First-principles data

The reaction N-H* + HfCl4 → N-HfCl3* + HCl at a full inhibitor layer of acetylacetone (enol) (bound by Hacac + NH2* → C5H7O2* + NH3; 3.4 per nm²) on amorphous Si3N4 with 4.3 NH2 and 4.3 NH per nm² (1.16 nm² cell, gas at 10 Pa) was studied in transition-state theory on r2SCAN+rVV10 (remark: not checked against measurements; an unconfirmed saddle; its edge-sharing tetrahedra may be unusually reactive; one patch of a glass that a learned potential made; the slab has a lower form; with estimated vibrations), where its Arrhenius activation energy for reaction from the adsorbed state (250 °C) equals 3.07 eV, its log10(A / s⁻¹) for the reaction from the adsorbed state at 250 °C equals 13.1, its decadic logarithm of the rate coefficient in s⁻¹ for reaction out of the adsorbed state at 250 °C equals -16.5 and its log10 of the reaction probability per surface collision at 250 °C equals -21.1.

Al-doped polar orthorhombic HfO2 (Pca2₁) with Al on 12.5% of cation sites and charge-compensating vacancies on 3.12% of O sites ((001) film at 0% biaxial strain, one quasi-random Hf28Al4O62 cell, single domain, axis 1 the long one and 3 along the polarization as counted from fluorite) was studied in r2SCAN+rVV10 (remark: not checked against measurements; a more distorted form of the stress-free polar phase is lower), where its elastic stiffness coefficient c11 (Voigt notation) equals 264 GPa, its elastic stiffness coefficient c22 (Voigt notation) equals 368 GPa, its elastic stiffness coefficient c33 (Voigt notation) equals 347 GPa, its elastic stiffness coefficient c23 (Voigt notation) equals 115 GPa, its elastic stiffness coefficient c13 (Voigt notation) equals 60 GPa and its elastic stiffness coefficient c12 (Voigt notation) equals 105 GPa.

A surface Ir atom (bonded to 9 Ir, and to Co of the adsorbate; level with the adsorbate-free surface's top heavy atom) beside intact adsorbed CoCp(CO)2 on bare Ir(111) (coverage 0.98 per nm²) was studied in r2SCAN ΔSCF on r2SCAN+rVV10 geometries (remark: its lab check passed, but had no case like this; partly dissociated, with a bond stretched by over 18%; at best metastable, as a reacted form is lower), where its Ir 4f7/2 core-electron binding energy (CEBE) from EF on a scale anchored to one measured line equals 60.36 eV, its Ir 4f7/2 core-level shift with respect to the substrate line equals -0.45 eV, its initial-state contribution to the substrate-referenced iridium 4f7/2 binding-energy shift equals -0.43 eV and its Ir 4f7/2 XPS shift due to final-state effects, measured from the substrate's own peak equals -0.02 eV.

Ag_i at the (111) ESF in Ge (Fd-3m) (charge +1, relative to its lowest site in the bulk) was studied in PBEsol on rescaled r2SCAN geometries (VASP) (remark: not checked against measurements), where its E_site at d = 0.4 Å from the fault center (next to 4 Ge) equals -0.048 eV and its E_site at d = 3.3 Å from the fault center (next to 6 Ge) equals -0.171 eV.

Within harmonic transition-state theory on r2SCAN+rVV10//rev-vdW-DF2, cyclo[CH2CH2CH2CHCH]* → cyclo[CH2CH2CHCHCH]* + H* on Ru(10-11) (remark: the same calculation in rev-vdW-DF2 missed its lab check on barriers) is found to have a log10 k_fwd (s⁻¹) at 200 °C of 13.0, a log10 k_fwd (s⁻¹) at 300 °C of 13.1, a log10 k_fwd (s⁻¹) at 400 °C of 13.1, a common logarithm of the rate constant of the back reaction in s⁻¹ per site, at 300 °C and unit coverages of 7.0 and a log10 of the reaction probability per gas-surface collision at 300 °C of 0.0.

Within DFT-HSE06, polar orthorhombic (Pca21) Hf0.5Zr0.5O2 with Y on 12.5% of the cation sites, Ce on 6.25% of the cation sites and compensating vacancies on 3.12% of the O sites (stress-free, one quasi-random Hf13Zr13Y4Ce2O62 cell) (remark: the polar phase is strongly distorted; a more distorted form of the stress-free polar phase is lower) is found to have a ⟨ε^S⟩, static relative permittivity of 27.7, an εaa(0) at fixed strain, a being the long axis of 22.6, a clamped static relative permittivity along b of 27.0 and a clamped static relative permittivity along the polar axis c of 33.3.

An O atom (bonded to 2 Ga and 1 Zn; 3.67 Å from the defect) at interstitial H (charge -1; as a hydroxyl; nearest metals Ga at 2.2 Å, Zn at 2.3 Å, Ga at 2.7 Å, Ga at 2.7 Å and In at 3.0 Å) in glassy InGaZnO4 was studied in DFT-r2SCAN (remark: such values missed their lab check; a learned potential made the glass; metals trap two of the electrons, and in HSE06 such forms are almost never as stable as charge +1), where its electric quadrupole coupling constant C_Q of the O-17 nucleus equals 4.25 MHz and its electric-field-gradient (EFG) asymmetry η equals 0.62.

The reaction HfCl4 → HfCl3* + Cl* at a full inhibitor layer of bis(dimethylamino)dimethylsilane (bound by SiMe2(NMe2)2 → SiC4H12N* + C2H6N*; 1.1 per nm²) on bare TiN(100) (1.78 nm² cell) was studied in r2SCAN+rVV10 (remark: not checked against measurements; includes a rearrangement of the surface; its electronic state is in doubt; other bonds change too), where its energy change of reaction from isolated reactants to adsorbed products equals -2.60 eV.

an isolated pair of neutral B and Te atoms (lowest electronic state found, relative to the separate atoms) was studied in scalar-relativistic CCSD(T) (remark: not checked against measurements), where its energy relative to the separated atoms at R = 0.15 Å equals 8599.6 eV, its energy relative to the separated atoms at R = 0.2 Å equals 5053.5 eV, its energy relative to the separated atoms at R = 0.25 Å equals 3167.3 eV, its energy relative to the separated atoms at R = 0.3 Å equals 2085.8 eV, its energy relative to the separated atoms at R = 0.35 Å equals 1443.5 eV and its energy relative to the separated atoms at R = 0.4 Å equals 1042.1 eV.

Within DFT-r2SCAN, an O atom (bonded to 1 In and 3 Zn at 1.95 to 2.19 Å) in amorphous mixed oxide of indium, gallium and zinc in the atomic proportions 2:1:3 (defect-free, quenched sample 2) (remark: such values missed their lab check; a learned potential made the glass) is found to have an electric quadrupole coupling constant C_Q of the O-17 nucleus of -1.19 MHz and an electric-field-gradient (EFG) asymmetry η of 0.68.

Interstitial arsenic in wurtzite GaN (in the lowest form on its migration path) was studied in DFT-HSE06 (remark: a rival form or path lies close; not checked against measurements), where its lowest principal elastic dipole moment at charge +3 and EF = Ev (positive sign: defect expands the lattice) equals 23.0 eV, its intermediate principal double-force moment of the defect (elastic dipole, positive = expansive), charge +3, Fermi level at the top of the valence band equals 27.8 eV and its maximum eigenvalue of the elastic dipole tensor Pij for q = +3 and EF = E_VBM (positive = expansive) equals 33.0 eV.

layer of F adatoms on the Si-terminated (110) surface of Mo3Si (1.35 nm² cell) was studied in optB88-vdW//rev-vdW-DF2 (remark: not checked against measurements; the surface itself rearranges; at best metastable in rev-vdW-DF2; may be far too high, as forms that rebuild the surface were set aside), where its E_form per adsorbate (mean, 20.0 nm⁻², F2(g) reference) equals -3.56 eV.

Within HSE06 (relaxed in HSE06), one added water molecule (whole or as two hydroxyls) in amorphous In-Ga oxide (In:Ga = 3:1) (at a site beside a void where it rests at charge 0 as two hydroxyls, with O bonded to Ga at 1.97 Å, In at 2.23 Å, In at 2.63 Å, and O bonded to Ga at 1.91 Å, In at 2.28 Å, Fermi level at the conduction band minimum, against water vapour) (remark: a learned potential made the glass; not checked against measurements, and a related check on crystals missed; without dispersion; one site in one model) is found to have a defect formation energy, q = 0 of -0.89 eV.

O at an interstitial site in amorphous In-Ga oxide (In:Ga = 2:1 at. ratio) (at a site where it rests at charge 0 as a peroxide ion, with O bonded to In at 2.10 Å, In at 2.12 Å, and O bonded to In at 2.27 Å, In at 2.33 Å) was studied in DFT-r2SCAN (remark: a learned potential made the glass; not checked against measurements, and a related check on crystals missed; the RPA puts such levels lower in energy; one site in one model), where its (0/2-) transition level below the conduction band equals 0.63 eV.

A Mo atom (in C8H19MoN2; bonded to H and 2 N, and to O of the surface) of the adsorbed product of the step O-Mo(NtBu)2(NMe2)* → O-MoH(NtBu)2* + MeN=CH2 (earlier: Mo(NtBu)2(NMe2)2 binds at O-H and loses NMe2 as HNMe2) on α-cristobalite SiO2(101) with 4.9 single silanols per nm² (coverage 0.61 per nm²) was studied in r2SCAN ΔSCF on r2SCAN+rVV10 geometries (remark: its lab check passed, but had no case like this; its calibration, in a metal, may not carry over; the product may have lower forms; less sure for a transition metal in a compound), where its EB(Mo 3d5/2) (adsorbate-free surface E_vac = 0, calibrated to one experimental line) equals 235.95 eV.

The complex formed by carbon at the oxygen position and carbon at the oxygen position in monoclinic ZrO2 (charge -2, at a 4-fold site of O and a 3-fold site of O, C1 symmetry, local vibrational mode: the only one, mainly a stretch of C-C) was studied in HSE06 at r2SCAN's lattice (remark: its lab check passed, but had no case like this), where its harmonic vibrational wavenumber equals 1018 cm^-1.

an isolated pair of neutral N and Cs atoms (lowest electronic state found) was studied in scalar-relativistic r2SCAN, where its highest occupied molecular orbital energy at a separation of 0.2 Å equals -2.34 eV, its highest occupied molecular orbital energy at a separation of 0.25 Å equals -1.99 eV, its highest occupied molecular orbital energy at a separation of 0.3 Å equals -3.20 eV, its highest occupied molecular orbital energy at a separation of 0.35 Å equals -3.58 eV, its highest occupied molecular orbital energy at a separation of 0.4 Å equals -3.74 eV and its highest occupied molecular orbital energy at a separation of 0.45 Å equals -3.59 eV.

Within rev-vdW-DF2//r2SCAN+rVV10, CO adsorbed at the a-Al2O3 surface with an F density of 7.2 per nm² (coverage 0.90 per nm², intact) (remark: not checked against measurements; one small patch, and a learned potential made the glass; the surface is metastable, as it has a lower form) is found to have an electronic adsorption energy ΔE_ads, exothermic negative of -0.56 eV.

Boron at the germanium position in hexagonal GeO2 was studied in r2SCAN with HSE06 band edges + a polaron self-interaction correction (remark: this method missed its lab check on levels), where its ZPL position for electron capture by a center of charge 0 equals 2.96 eV, its dFC (electron capture, initial charge state 0) equals 1.14 eV, its mean phonon energy ħω for electron capture at q = 0 equals 85 meV, its lower bound on the HR factor for electron capture at charge 0 equals 13.3, its classical barrier for electron capture by multiphonon emission at a center of charge 0 equals 0.73 eV and its emission FWHM at 300 K for electron capture in charge state 0 equals 0.76 eV.

Rh(C2H4)⁻ formation through loss of neutral C2H4 in DEA to gaseous Rh(C2H4)2 was studied in ωB97M-V//ωB97X-D3(BJ) (remark: not checked against measurements; spin-contaminated), where its thermodynamic threshold energy at 0 K equals 1.08 eV.

a threefold-coordinated Si atom with one dangling bond and three O neighbours, near the interface between SiO2 and Si0.75Ge0.25(110) strained to the Si lattice (4.3 Å into the amorphous SiO2 from interface 2, total charge 0, reaction: Si• + H2O → Si-OH + H) was studied in r2SCAN + transition-state theory with a kT/h prefactor (remark: one path at one site in one model; an end point may not be fully relaxed; not checked against measurements), where its zero-point-corrected log10 of the reverse reaction rate in s⁻¹ at 125 °C equals 0.0 and its zero-point-corrected log10 of the reverse reaction rate in s⁻¹ at 400 °C equals 5.5.

the gas-phase insertion reaction of SiF2 with TiF4 giving Ti(SiF3)F3 was studied in ωB97M-V//ωB97X-D3(BJ) (remark: this method missed its lab check on transition metals' reaction enthalpies), where its heat of reaction ΔH at 298 K equals -68.1 kJ/mol, its reaction free energy ΔG at 100 °C and 1 bar equals -11.1 kJ/mol, its reaction free energy ΔG at 200 °C and 1 bar equals 5.1 kJ/mol, its reaction free energy ΔG at 300 °C and 1 bar equals 21.4 kJ/mol and its reaction free energy ΔG at 400 °C and 1 bar equals 37.6 kJ/mol.

Zn on Ga's site in beta-Ga2O3 (C2/m) (tetrahedral Ga site, charge -1) was studied in DFT-PBEsol, where its on-site spring constant k_min of zinc in the most compliant direction equals 10.4 eV/Å², its on-site force constant of Zn along the intermediate principal axis equals 13.6 eV/Å² and its maximum principal value of the onsite force-constant tensor Φii of the zinc atom equals 15.1 eV/Å².

An O atom (bonded to 1 In, 1 Ga and 1 Zn; 2.04 Å from the defect) at interstitial H (charge +1; as a hydroxyl; nearest metals In at 2.6 Å, In at 2.7 Å, In at 2.8 Å, Ga at 2.8 Å and In at 2.9 Å) in amorphous mixed oxide of indium, gallium and zinc in the atomic proportions 3:1:2 was studied in DFT-r2SCAN (remark: such values missed their lab check; a learned potential made the glass), where its electric quadrupole coupling constant C_Q of the O-17 nucleus equals -4.97 MHz and its electric-field-gradient (EFG) asymmetry η equals 0.65.

Within HSE06 ΔSCF on r2SCAN geometries, titanium at the silicon position in sinoite (Si2N2O) (charge 0, atom: O with 1 Si at 1.62 Å and 1 Ti at 1.80 Å, 1.8 Å from the defect) (remark: such values missed their lab check) is found to have a change in oxygen 1s binding energy from its perfect-crystal value of -0.82 eV.

Within ωB97M-V//ωB97X-D3(BJ), gaseous GeCl3(OAc) (name: (acetato)trichlorogermane) is found to have an O 2p character of the vertically ionized orbital of 81 %, a C 2p character of the vertically ionized orbital of 8 %, a Cl 3p character of the vertically ionized orbital of 7 % and an rms radius of the orbital vacated by ionization without geometry relaxation of 1.6 Å.

Titanium at the hafnium position in HfZrO4 (Pc) (polar orthorhombic phase, Hf and Zr in alternate (001) planes, charge -2, spin 1, about C1 symmetry, nucleus: Zr with 7 O at 2.05 to 2.34 Å, 3.38 Å from the atom with the most spin) was studied in r2SCAN on HSE06 geometries (remark: hardly checked against measurements for such a metal; the isotropic part lacks core polarization; in a test radical the isotropic part was over 25% off the all-electron value), where its b(⁹¹Zr) (axial hf coupling, A∥ = a + 2b) equals -0.32 MHz.

Within HSE06 on r2SCAN+rVV10 geometries, rock salt Al0.67Sc0.33N with compensating vacancies on 2.08% of the cation sites and compensating vacancies on 2.08% of the N sites (stress-free, one quasi-random Al31Sc16N47 cell) (remark: not checked against measurements) is found to have a valence band offset relative to the wurtzite phase (anion-aligned) of 0.35 eV and an E_CBM − E_CBM(wurtzite), aligned at the anions of 0.60 eV.

Within ωB97M-V//r2SCAN+rVV10, the reaction C2H4(g) → C2H4* (addition to dangling bonds; one C atom bonds to each site) at two neighbouring atoms of a step's edge (bare Si and bare Si) on otherwise hydrogen-covered (000-1) face of 4H-SiC with bilayer steps (2.62 nm² cell) (remark: not checked against measurements; a structure isn't fully relaxed; its electronic state is in doubt) is found to have a reaction energy with the separated reactants as the zero of energy, to the product of -3.98 eV.

Within DFT-PBEsol, Heusler Rh2CuSn (remark: not checked against measurements) is found to have a spin-summed Fermi surface area of 22.7 Å⁻², a mean Fermi velocity vF of 6.88 ×10⁵ m/s and a Fermi-level DOS per atom of 0.414 states/(eV atom).

Within DD-RSH-CAM, interstitial arsenic in ferroelectric LiTaO3 (remark: a lower state may be missing; the guest may have taken a host atom's site; this method missed its lab check) is found to have a (3+/-) transition level above the valence band of 5.08 eV and a (3+/-) transition level below the conduction band of 1.54 eV.

Within r2SCAN-D4//ωB97X-D3(BJ), the gas-phase dissociative ionization e⁻ + NEt → H2CN + CH3⁺ + 2 e⁻ (parent molecule: ethylnitrene) (remark: not checked against measurements) is found to have a thermodynamic threshold energy at 0 K of 11.03 eV.